r2SCAN+rVV10 run on C₁₆H₁₂Cl₂CuN₂O₆ (P1̄) finished: atomic volume = 10.2 A^3/atom